Simulation summary

According to PBE, Ni2MgGe (Fm-3m) has a ΔH_f of -0.20 eV/atom.

At the PBE+D3(BJ) level, InGa3Te4 (P3m1) shows a ΔH_f of -0.28 eV/atom.

At the PBE level, InGa₃Al₂P₆ (Cm, #8) shows a ΔH_f of -0.44 eV/atom.

According to PBEsol, CoIn3 (P63/mmc) has a ΔH_f of 0.29 eV/atom.